Calculated properties

Within Boltzmann equation in r²SCAN, with Cd's mass set to 200.6, Cd2ZnS3 in Cmc21 (temperature: 300, mass of: Cd, mass: 200.6) is found to have a mean lattice thermal conductivity at 300 K by the Boltzmann equation in r2SCAN, with one element's mass changed of 5.65 W/(m K), a lattice thermal conductivity in its best direction at 300 K by the Boltzmann equation in r2SCAN, with one element's mass changed of 6.08 W/(m K), a lattice thermal conductivity in its worst direction at 300 K by the Boltzmann equation in r2SCAN, with one element's mass changed of 5.30 W/(m K), a ratio of the best direction's lattice thermal conductivity to the worst's at 300 K by the Boltzmann equation in r2SCAN, with one element's mass changed of 1.15, a mean lattice thermal conductivity with one isotope of each element at 300 K by the Boltzmann equation in r2SCAN, with one element's mass changed of 5.86 W/(m K) and a mean width of the phonons, as a share of their frequency, at 300 K by the Boltzmann equation in r2SCAN, with one element's mass changed of 1.00 %.